Formula & Space group & Method & Computed gap between occupied and unoccupied bands at the sampled k-points (may overestimate the band gap, reported as 0 below 0.1 eV) [eV] \\
\hline
hexagonal Fe₃Zn₆Al₄ & P6₃/mmc, hexagonal & PBE & 0.00 \\